Relaxed structures from a DFT study of Ge on C's site at the 90° Shockley partial in C (Fd-3m)

They can include metastable forms and reference structures, such as a clean host or a free molecule. Learned potentials proposed many of the starting structures, and made any amorphous part.

The defect in the dipole's cell (C575Ge, charge -2), relaxed in r2SCAN:
576
Lattice="12.3639 -12.4029 0.0097 13.8274 12.4029 -0.0127 0 0 10.0687" pbc="T T T"
C 12.925 -10.568 0.025
C 14.335 -10.034 0.021
C 9.903 -8.529 0.014
C 14.276 -8.49 0.013
C 11.357 -7.995 0.014
C 15.7 -7.957 0.008
C 6.915 -6.46 0.01
C 11.337 -6.441 0.01
C 15.691 -6.431 0.004
C 12.798 -5.924 0.008
C 12.821 -4.379 0.006
C 14.289 -3.869 0.003
C 18.603 -3.92 0.007
C 5.401 -3.845 0.003
C 9.897 -3.843 0.005
C 22.853 -2.45 0.014
C 18.652 -2.393 0.021
C 9.96 -2.289 0.007
C 14.36 -2.326 0.001
C 2.364 -1.812 0.022
C 11.478 -1.79 0.005
C 24.112 -0.293 0.026
C 2.202 -0.244 0.043
C 11.627 -0.245 0.015
C 22.657 0.154 -0.003
C 0.721 0.264 0.033
C 4.98 0.319 0.048
C 13.111 0.26 0.003
C 22.345 1.74 0.012
C 13.249 1.806 0.004
C 4.832 1.894 0.007
C 8.996 1.927 0.015
C 14.737 2.317 0
C 19.213 2.292 0.017
C 23.795 2.318 0.009
C 10.429 2.374 0.003
C 19.237 3.848 0.019
C 10.486 3.897 0
C 14.811 3.862 0.001
C 11.933 4.391 0.001
C 16.294 4.373 0
C 20.746 4.356 0.004
C 11.958 5.92 0.002
C 16.314 5.928 0
C 9.083 6.433 -0.002
C 13.402 6.438 0.001
C 17.784 6.452 0
C 9.084 7.941 0.007
C 13.387 7.978 0.003
C 17.766 8.015 -0.003
C 10.517 8.445 0.003
C 14.824 8.506 0.002
C 14.762 10.052 0.006
C 11.873 10.532 0.009
C 20.096 -1.952 0.114
C 8.774 0.446 0.172
C 20.418 -0.498 0.543
C 7.272 0.458 0.842
C 21.897 -0.47 1.142
C 6.945 1.944 1.137
C 17.842 -6.439 1.248
C 7.661 -3.813 1.233
C 7.674 -2.233 1.203
C 9.264 -1.741 1.249
C 18.055 -0.317 1.228
C 8.326 2.474 1.245
C 5.48 4.46 1.227
C 10.746 -10.593 1.28
C 12.171 -10.053 1.279
C 12.103 -8.507 1.273
C 16.423 -8.468 1.26
C 9.14 -8.032 1.27
C 13.541 -7.981 1.271
C 9.125 -6.453 1.265
C 13.524 -6.439 1.267
C 19.285 -5.959 1.256
C 6.175 -5.934 1.268
C 10.6 -5.928 1.268
C 14.97 -5.923 1.263
C 19.295 -4.463 1.264
C 10.618 -4.367 1.266
C 14.993 -4.389 1.261
C 6.169 -4.345 1.259
C 20.732 -3.992 1.298
C 12.103 -3.861 1.266
C 16.445 -3.891 1.257
C 20.735 -2.51 1.329
C 16.503 -2.354 1.254
C 3.131 -2.318 1.279
C 12.172 -2.314 1.266
C 22.131 -1.971 1.271
C 17.949 -1.879 1.257
C 4.59 -1.759 1.285
C 13.661 -1.807 1.261
C 13.784 -0.261 1.262
C 4.437 -0.197 1.347
C 9.515 -0.191 1.311
C 15.265 0.244 1.251
C 24.759 0.24 1.278
C 2.893 0.294 1.312
C 10.971 0.28 1.282
C 19.877 1.705 1.305
C 11.1 1.829 1.267
C 15.431 1.791 1.258
C 2.711 1.857 1.273
C 21.522 2.205 1.266
C 12.563 2.327 1.264
C 16.956 2.292 1.258
C 4.099 2.405 1.261
C 17.017 3.85 1.261
C 21.483 3.813 1.259
C 12.635 3.869 1.261
C 8.346 3.958 1.252
C 9.785 4.421 1.256
C 14.099 4.381 1.26
C 18.513 4.366 1.271
C 9.802 5.93 1.259
C 14.124 5.925 1.26
C 18.524 5.938 1.263
C 11.241 6.432 1.262
C 15.584 6.446 1.259
C 11.231 7.954 1.265
C 15.566 7.997 1.26
C 12.655 8.487 1.263
C 17.02 8.532 1.259
C 12.6 10.027 1.265
C 14.009 10.566 1.266
C 13.865 12.138 1.274
C 19.507 0.147 1.445
C 7.37 -0.158 2.317
C 6.204 2.47 2.434
C 12.92 -10.57 2.54
C 14.332 -10.035 2.539
C 9.899 -8.534 2.529
C 14.273 -8.494 2.53
C 11.354 -7.999 2.529
C 15.698 -7.968 2.524
C 6.915 -6.464 2.525
C 11.335 -6.445 2.526
C 15.685 -6.442 2.52
C 8.388 -5.926 2.52
C 12.796 -5.927 2.525
C 17.122 -5.939 2.512
C 12.819 -4.381 2.523
C 17.136 -4.428 2.514
C 8.395 -4.34 2.511
C 18.575 -3.966 2.513
C 14.284 -3.873 2.52
C 5.432 -3.815 2.523
C 9.891 -3.838 2.525
C 18.591 -2.48 2.518
C 22.83 -2.416 2.537
C 9.944 -2.279 2.53
C 14.353 -2.33 2.518
C 5.391 -2.218 2.516
C 2.353 -1.814 2.535
C 11.471 -1.787 2.531
C 15.814 -1.833 2.513
C 7.021 -1.698 2.451
C 15.931 -0.281 2.506
C 24.04 -0.297 2.507
C 2.189 -0.244 2.549
C 11.618 -0.244 2.547
C 17.385 0.186 2.478
C 22.515 0.183 2.48
C 0.709 0.264 2.539
C 13.109 0.26 2.533
C 17.641 1.743 2.529
C 22.333 1.748 2.507
C 13.25 1.806 2.523
C 4.807 1.943 2.526
C 8.965 1.876 2.514
C 10.415 2.35 2.521
C 14.737 2.316 2.519
C 23.789 2.314 2.516
C 19.249 3.825 2.536
C 10.478 3.885 2.517
C 14.812 3.862 2.518
C 6.201 3.965 2.468
C 20.747 4.346 2.52
C 11.929 4.384 2.519
C 16.296 4.374 2.517
C 7.631 4.451 2.503
C 7.639 5.947 2.511
C 11.954 5.917 2.519
C 16.317 5.932 2.517
C 9.086 6.424 2.521
C 13.4 6.437 2.519
C 17.791 6.461 2.517
C 9.084 7.923 2.531
C 13.384 7.979 2.52
C 17.776 8.033 2.515
C 10.505 8.457 2.527
C 14.82 8.506 2.519
C 14.755 10.052 2.521
C 11.853 10.541 2.52
C 19.974 -1.959 2.592
C 8.822 0.316 2.552
C 19.234 2.245 2.554
C 5.03 0.447 2.7
C 19.628 -0.45 2.809
C 6.52 0.454 3.376
C 18.143 -0.448 3.62
C 6.848 1.932 3.669
C 5.482 4.454 3.748
C 10.725 -10.597 3.796
C 12.161 -10.059 3.796
C 12.098 -8.511 3.79
C 16.42 -8.464 3.787
C 9.15 -8.017 3.787
C 13.537 -7.985 3.788
C 9.132 -6.448 3.781
C 13.521 -6.443 3.784
C 17.841 -6.441 3.768
C 19.284 -5.955 3.777
C 6.175 -5.938 3.782
C 10.602 -5.925 3.784
C 14.966 -5.929 3.781
C 19.288 -4.456 3.78
C 10.62 -4.367 3.782
C 14.988 -4.397 3.779
C 6.169 -4.349 3.778
C 20.726 -3.973 3.789
C 12.105 -3.861 3.783
C 16.434 -3.904 3.775
C 7.657 -3.815 3.769
C 20.705 -2.469 3.8
C 16.489 -2.376 3.772
C 3.12 -2.327 3.784
C 12.177 -2.316 3.784
C 7.667 -2.23 3.751
C 17.924 -1.937 3.756
C 22.079 -1.894 3.784
C 4.558 -1.76 3.781
C 13.666 -1.807 3.78
C 9.225 -1.742 3.809
C 13.798 -0.261 3.784
C 21.915 -0.323 3.765
C 4.288 -0.19 3.843
C 15.279 0.244 3.772
C 20.445 0.165 3.828
C 24.703 0.241 3.787
C 2.843 0.288 3.812
C 10.923 0.286 3.818
C 20.103 1.723 3.801
C 11.091 1.829 3.787
C 15.433 1.791 3.776
C 2.706 1.86 3.79
C 12.561 2.325 3.781
C 16.949 2.291 3.773
C 21.566 2.278 3.785
C 4.098 2.42 3.787
C 8.29 2.392 3.756
C 17.017 3.848 3.774
C 21.515 3.84 3.778
C 8.329 3.919 3.762
C 12.634 3.868 3.778
C 9.777 4.399 3.772
C 14.099 4.379 3.776
C 18.516 4.36 3.778
C 9.798 5.912 3.774
C 14.124 5.924 3.776
C 18.525 5.935 3.774
C 11.238 6.426 3.776
C 15.582 6.444 3.775
C 11.228 7.954 3.778
C 15.564 7.995 3.775
C 12.65 8.49 3.778
C 17.015 8.529 3.773
C 12.592 10.036 3.779
C 14.004 10.568 3.78
C 13.848 12.135 3.782
C 9.369 -0.196 3.857
C 6.428 -0.177 4.831
C 14.273 -8.494 5.048
C 11.354 -7.998 5.049
C 15.697 -7.961 5.043
C 6.916 -6.463 5.042
C 11.336 -6.443 5.045
C 15.686 -6.437 5.04
C 8.391 -5.929 5.037
C 12.797 -5.926 5.044
C 17.124 -5.933 5.031
C 12.82 -4.379 5.042
C 17.142 -4.42 5.034
C 8.4 -4.35 5.027
C 14.288 -3.87 5.04
C 18.579 -3.946 5.039
C 5.401 -3.845 5.036
C 9.897 -3.844 5.039
C 18.616 -2.441 5.032
C 22.826 -2.412 5.041
C 5.343 -2.29 5.028
C 9.961 -2.289 5.042
C 14.36 -2.326 5.039
C 20.037 -1.952 5.036
C 11.48 -1.791 5.042
C 15.832 -1.828 5.031
C 6.797 -1.723 4.962
C 20.016 -0.495 5.002
C 15.987 -0.28 5.008
C 17.509 0.197 4.976
C 13.117 0.259 5.041
C 17.675 1.743 5.004
C 13.252 1.805 5.039
C 4.832 1.894 5.042
C 19.248 2.244 5.022
C 14.74 2.314 5.035
C 23.788 2.314 5.047
C 10.43 2.373 5.039
C 6.206 2.451 4.966
C 19.255 3.825 5.025
C 10.486 3.896 5.035
C 14.812 3.86 5.034
C 6.196 3.956 4.998
C 20.749 4.348 5.034
C 7.63 4.442 5.018
C 11.933 4.391 5.035
C 16.296 4.37 5.032
C 7.639 5.943 5.023
C 11.957 5.92 5.034
C 16.315 5.927 5.033
C 9.086 6.42 5.026
C 13.401 6.439 5.034
C 17.784 6.454 5.031
C 9.084 7.919 5.026
C 13.385 7.98 5.034
C 17.766 8.016 5.03
C 10.503 8.458 5.028
C 14.822 8.507 5.034
C 14.759 10.053 5.037
C 11.85 10.542 5.036
C 12.919 -10.57 5.056
C 14.331 -10.037 5.055
C 9.899 -8.533 5.05
C 2.361 -1.812 5.053
C 24.036 -0.294 5.062
C 2.197 -0.245 5.071
C 11.63 -0.246 5.052
C 22.517 0.182 5.081
C 0.709 0.264 5.059
C 4.981 0.319 5.082
C 22.334 1.747 5.059
C 8.996 1.927 5.05
C 8.774 0.446 5.207
C 7.272 0.458 5.877
C 7.675 -2.232 6.237
C 19.582 0.142 6.186
C 6.945 1.944 6.172
C 10.743 -10.593 6.314
C 12.169 -10.053 6.313
C 12.103 -8.506 6.308
C 16.423 -8.468 6.295
C 9.141 -8.032 6.306
C 13.541 -7.981 6.305
C 9.126 -6.453 6.3
C 13.525 -6.438 6.302
C 17.842 -6.437 6.284
C 19.284 -5.956 6.293
C 6.176 -5.934 6.299
C 10.6 -5.928 6.303
C 14.972 -5.921 6.299
C 19.296 -4.457 6.293
C 10.619 -4.366 6.301
C 14.998 -4.385 6.298
C 6.169 -4.345 6.291
C 20.739 -4.004 6.29
C 12.105 -3.86 6.301
C 16.452 -3.884 6.293
C 7.662 -3.813 6.267
C 20.752 -2.542 6.279
C 3.13 -2.318 6.311
C 12.176 -2.313 6.303
C 16.519 -2.345 6.292
C 22.132 -1.971 6.316
C 17.972 -1.864 6.284
C 4.59 -1.759 6.319
C 13.669 -1.805 6.299
C 9.264 -1.741 6.283
C 13.803 -0.261 6.297
C 18.113 -0.305 6.277
C 9.515 -0.191 6.345
C 15.303 0.245 6.285
C 24.752 0.24 6.3
C 2.892 0.294 6.343
C 10.973 0.28 6.317
C 19.902 1.7 6.283
C 11.101 1.829 6.301
C 15.445 1.789 6.289
C 2.711 1.857 6.306
C 21.522 2.203 6.302
C 12.564 2.327 6.298
C 16.97 2.285 6.284
C 4.098 2.405 6.295
C 8.325 2.474 6.28
C 17.023 3.845 6.286
C 21.487 3.813 6.297
C 12.635 3.869 6.294
C 8.346 3.958 6.288
C 9.786 4.421 6.291
C 14.1 4.38 6.293
C 18.517 4.365 6.285
C 5.48 4.46 6.263
C 9.803 5.929 6.292
C 14.125 5.925 6.292
C 18.525 5.937 6.285
C 11.241 6.433 6.29
C 15.584 6.445 6.292
C 11.231 7.955 6.291
C 15.566 7.997 6.293
C 12.653 8.488 6.292
C 17.02 8.532 6.292
C 12.598 10.029 6.293
C 14.007 10.566 6.293
C 13.86 12.138 6.292
C 4.436 -0.197 6.38
C 21.893 -0.475 6.45
C 20.415 -0.512 7.152
C 7.37 -0.158 7.351
C 17.133 -5.924 7.547
C 17.157 -4.402 7.55
C 8.395 -4.339 7.545
C 18.604 -3.918 7.549
C 18.657 -2.392 7.537
C 5.391 -2.218 7.55
C 20.103 -1.962 7.486
C 7.021 -1.698 7.485
C 15.973 -0.272 7.549
C 8.965 1.877 7.549
C 14.743 2.315 7.55
C 6.204 2.471 7.468
C 19.24 3.846 7.54
C 14.814 3.862 7.549
C 6.202 3.967 7.504
C 16.298 4.373 7.547
C 20.748 4.355 7.549
C 7.632 4.454 7.538
C 16.317 5.931 7.548
C 7.641 5.954 7.546
C 17.792 6.459 7.547
C 17.776 8.031 7.547
C 12.924 -10.568 7.572
C 14.335 -10.032 7.572
C 9.903 -8.53 7.566
C 14.276 -8.49 7.564
C 11.357 -7.996 7.564
C 15.702 -7.962 7.558
C 6.915 -6.461 7.557
C 11.338 -6.442 7.561
C 15.692 -6.432 7.556
C 8.389 -5.923 7.554
C 12.799 -5.924 7.56
C 12.823 -4.378 7.559
C 14.292 -3.867 7.556
C 5.432 -3.816 7.556
C 9.892 -3.836 7.559
C 22.856 -2.449 7.569
C 9.945 -2.279 7.564
C 14.366 -2.324 7.556
C 2.354 -1.814 7.566
C 11.473 -1.786 7.565
C 15.841 -1.821 7.552
C 24.111 -0.291 7.559
C 2.191 -0.244 7.578
C 11.622 -0.244 7.579
C 17.471 0.208 7.553
C 22.656 0.155 7.594
C 0.715 0.264 7.566
C 8.822 0.317 7.586
C 13.117 0.261 7.565
C 22.345 1.737 7.561
C 13.254 1.806 7.556
C 17.662 1.761 7.559
C 4.807 1.944 7.561
C 19.22 2.289 7.552
C 23.794 2.317 7.557
C 10.415 2.351 7.556
C 10.478 3.887 7.551
C 11.93 4.385 7.552
C 11.955 5.917 7.551
C 9.086 6.432 7.554
C 13.4 6.437 7.551
C 9.088 7.934 7.555
C 13.385 7.978 7.551
C 10.518 8.445 7.556
C 14.821 8.505 7.551
C 14.757 10.052 7.552
C 11.874 10.533 7.553
C 5.029 0.447 7.733
C 6.52 0.454 8.41
C 6.848 1.933 8.703
C 10.745 -10.595 8.832
C 12.171 -10.053 8.831
C 12.104 -8.506 8.825
C 16.423 -8.46 8.821
C 9.153 -8.007 8.822
C 13.542 -7.98 8.823
C 9.134 -6.442 8.816
C 13.526 -6.438 8.819
C 17.848 -6.431 8.802
C 6.175 -5.937 8.816
C 10.604 -5.922 8.818
C 14.973 -5.921 8.815
C 19.29 -5.94 8.81
C 10.622 -4.365 8.816
C 14.999 -4.387 8.813
C 19.303 -4.43 8.815
C 6.168 -4.349 8.812
C 12.107 -3.859 8.816
C 16.453 -3.886 8.81
C 20.737 -3.947 8.826
C 7.657 -3.814 8.803
C 16.525 -2.357 8.809
C 20.758 -2.435 8.832
C 3.121 -2.327 8.818
C 12.178 -2.314 8.817
C 7.667 -2.23 8.785
C 17.984 -1.868 8.81
C 22.162 -1.93 8.828
C 4.558 -1.76 8.815
C 13.67 -1.805 8.813
C 9.225 -1.741 8.842
C 18.117 -0.369 8.806
C 22.124 -0.411 8.835
C 13.8 -0.259 8.814
C 15.284 0.248 8.806
C 24.774 0.239 8.826
C 2.843 0.289 8.846
C 11.091 1.829 8.82
C 15.434 1.795 8.809
C 2.707 1.862 8.824
C 20.013 1.917 8.823
C 12.562 2.326 8.813
C 16.949 2.3 8.807
C 21.555 2.295 8.818
C 4.099 2.422 8.821
C 8.29 2.393 8.79
C 8.329 3.922 8.797
C 12.634 3.869 8.811
C 17.015 3.853 8.808
C 21.521 3.854 8.812
C 9.776 4.403 8.808
C 14.1 4.379 8.809
C 18.51 4.365 8.811
C 5.485 4.46 8.782
C 9.797 5.921 8.81
C 14.124 5.924 8.81
C 18.524 5.936 8.808
C 11.241 6.423 8.811
C 15.583 6.443 8.809
C 11.235 7.943 8.813
C 15.564 7.994 8.809
C 12.657 8.484 8.813
C 17.016 8.527 8.807
C 12.606 10.027 8.815
C 14.015 10.565 8.815
C 13.878 12.139 8.82
C 4.288 -0.19 8.877
C 9.369 -0.196 8.89
Ge 20.17 0.104 8.861
C 10.923 0.287 8.851
C 6.428 -0.177 9.865
C 6.797 -1.723 9.997
C 17.454 0.205 10.035
C 6.206 2.452 10
C 6.197 3.958 10.031
C 8.391 -5.926 10.071
C 17.132 -5.923 10.064
C 17.155 -4.403 10.068
C 8.4 -4.349 10.061
C 5.343 -2.29 10.063
C 15.831 -1.824 10.063
C 15.955 -0.274 10.061
C 17.653 1.763 10.055
C 7.631 4.445 10.051
C 7.64 5.949 10.056
